Calculated properties

[DFT-r2SCAN] Mn4CuGe3O in P6_322: density = 6.91 g/cm³, cohesive energy = 3.89 eV/atom, states at Fermi level = 0.299 per eV per atom
[DFT-r2SCAN] Cd2B2O5 in C2: density = 5.17 g/cm³, energy above competing phases = 21 meV/atom, cohesive energy = 5.23 eV/atom
[r2SCAN+rVV10] Ta6C3S in R-3m: density = 13.50 g/cm³, cohesive energy = 8.41 eV/atom, states at Fermi level = 0.276 per eV per atom
[DFT-r2SCAN] Li5CuO3 in Cmme: density = 3.07 g/cm³, energy above competing phases = 28 meV/atom, cohesive energy = 3.98 eV/atom
[r2SCAN+rVV10] Sr3Rh4Pd2Zn6 in I4/mmm: density = 7.50 g/cm³, cohesive energy = 3.62 eV/atom, states at Fermi level = 0.336 per eV per atom
[DFT-r2SCAN] AgMnO4 in Cmcm: density = 4.39 g/cm³, energy above competing phases = 70 meV/atom, cohesive energy = 3.91 eV/atom; vs measured: AgMnO4 (P21/c): density 4.49 g/cm³ (298 K)
[DFT-PBE] D03 LaMg3: density = 3.32 g/cm³, energy above competing phases = -27 meV/atom, cohesive energy = 2.32 eV/atom, states at Fermi level = 0.54 per eV per atom
[DFT-PBE] RbNa7Co2O6 in C2/m: density = 2.96 g/cm³, energy above competing phases = 5 meV/atom, cohesive energy = 3.51 eV/atom
[r2SCAN+D4] Bi11Sb in Pm: density = 9.41 g/cm³, energy above competing phases = 3 meV/atom, states at Fermi level = 0.07 per eV per atom
[r2SCAN+U] BaMo2O4 in P2/c: density = 6.02 g/cm³
[DFT-r2SCAN] Ni2NbGe in Fm-3m: density = 8.97 g/cm³, cohesive energy = 5.13 eV/atom, states at Fermi level = 0.46 per eV per atom
[DFT (LDA)] SrPb3 in P6_3/mmc: density = 9.97 g/cm³, states at Fermi level = 0.57 per eV per atom
[DFT-r2SCAN] PbPdF6 in R-3: density = 6.85 g/cm³, energy above competing phases = -51 meV/atom, cohesive energy = 3.47 eV/atom
[DFT-r2SCAN] Ca2H(BH4)3 in C2: density = 1.21 g/cm³, energy above competing phases = 40 meV/atom, cohesive energy = 3.34 eV/atom
[DFT-r2SCAN] In2WO4 in P-3m1: density = 5.87 g/cm³, energy above competing phases = 137 meV/atom, cohesive energy = 5.10 eV/atom
[DFT-r2SCAN] La2Ni8P in Amm2: density = 8.13 g/cm³, energy above competing phases = 29 meV/atom, cohesive energy = 4.85 eV/atom, states at Fermi level = 0.65 per eV per atom
[DFT-r2SCAN] BaPd2As2 in C2/m: density = 7.77 g/cm³, cohesive energy = 4.02 eV/atom, states at Fermi level = 0.45 per eV per atom
[r2SCAN+rVV10] CdSe in Fm-3m: density = 7.03 g/cm³, cohesive energy = 2.68 eV/atom, states at Fermi level = 0.043 per eV per atom; vs measured: CdSe (P63mc): cohesive energy 484 kJ/mol, or 2.51 eV per atom (heats of formation); CdSe (hexagonal, P63mc): density 5.68 g/cm³ (single crystal, 293 K)
[DFT-r2SCAN] Ba2FeRuO6 in R3m: density = 6.58 g/cm³, energy above competing phases = 16 meV/atom, cohesive energy = 5.38 eV/atom, states at Fermi level = 0.11 per eV per atom
[DFT-r2SCAN] Co9Ga8Ge2 in R-3m: density = 8.94 g/cm³, energy above competing phases = 35 meV/atom, cohesive energy = 3.98 eV/atom, states at Fermi level = 0.30 per eV per atom
[DFT-r2SCAN] NpGa2 in P6/mmm: density = 9.57 g/cm³, energy above competing phases = -75 meV/atom, cohesive energy = 3.90 eV/atom, states at Fermi level = 0.50 per eV per atom
[BEEF-vdW] NiIn in P6/mmm: density = 7.97 g/cm³, states at Fermi level = 0.51 per eV per atom
[DFT-r2SCAN] K2RhF4 in I4/mmm: density = 3.63 g/cm³, energy above competing phases = 178 meV/atom, cohesive energy = 3.86 eV/atom
[DFT-r2SCAN] Hf2GeN4 in Fd-3m: density = 9.48 g/cm³, energy above competing phases = 123 meV/atom, cohesive energy = 6.29 eV/atom, states at Fermi level = 0.08 per eV per atom